At the r²SCAN+rVV10 level, amorphous Al62B32Mg6 oxide (remark: a learned potential made the glass) shows a harmonic heat capacity at 500 K of 1.08 J/g·K and a harmonic heat capacity at 600 K of 1.15 J/g·K. According to r²SCAN+rVV10, glassy Si93N7 (2.336 g/cc) (remark: a learned potential made the glass) has a harmonic heat capacity at 100 K of 0.288 J/g·K, a harmonic heat capacity at 150 K of 0.456 J/g·K, a harmonic heat capacity at 200 K of 0.580 J/g·K, a harmonic heat capacity at 250 K of 0.666 J/g·K, a harmonic heat capacity at 300 K of 0.726 J/g·K and a harmonic heat capacity at 400 K of 0.798 J/g·K. At the r²SCAN+rVV10 level, glassy Ge33Te49S18 (remark: a learned potential made the glass) shows a harmonic heat capacity at 100 K of 0.192 J/g·K, a harmonic heat capacity at 150 K of 0.225 J/g·K, a harmonic heat capacity at 200 K of 0.242 J/g·K, a harmonic heat capacity at 250 K of 0.251 J/g·K, a harmonic heat capacity at 300 K of 0.256 J/g·K and a harmonic heat capacity at 400 K of 0.262 J/g·K. According to r²SCAN+rVV10, glassy Si0.95Mg0.05O1.593N0.238 (remark: a learned potential made the glass; the cells have voids) has a harmonic heat capacity at 100 K of 0.245 J/g·K, a harmonic heat capacity at 150 K of 0.397 J/g·K, a harmonic heat capacity at 200 K of 0.527 J/g·K, a harmonic heat capacity at 250 K of 0.638 J/g·K, a harmonic heat capacity at 300 K of 0.732 J/g·K and a harmonic heat capacity at 400 K of 0.875 J/g·K. At the r²SCAN+rVV10 level, glassy 75ZnO·25In2O3 (remark: a learned potential made the glass) shows a harmonic heat capacity at 100 K of 0.201 J/g·K, a harmonic heat capacity at 150 K of 0.285 J/g·K, a harmonic heat capacity at 200 K of 0.348 J/g·K, a harmonic heat capacity at 250 K of 0.392 J/g·K, a harmonic heat capacity at 300 K of 0.424 J/g·K and a harmonic heat capacity at 400 K of 0.462 J/g·K. At the r²SCAN+rVV10 level, amorphous Ti52Ga48 oxide (remark: a learned potential made the glass) shows a harmonic heat capacity at 500 K of 0.698 J/g·K and a harmonic heat capacity at 600 K of 0.725 J/g·K. According to r²SCAN+rVV10, glassy 28.5Al2O3-54HfO2-17.5Nb2O5 (mol%) (remark: a learned potential made the glass) has a harmonic heat capacity at 500 K of 0.489 J/g·K and a harmonic heat capacity at 600 K of 0.510 J/g·K. According to r²SCAN+rVV10, glassy Sb29Ge20Te44Se7 (remark: a learned potential made the glass) has a harmonic heat capacity at 500 K of 0.222 J/g·K and a harmonic heat capacity at 600 K of 0.222 J/g·K.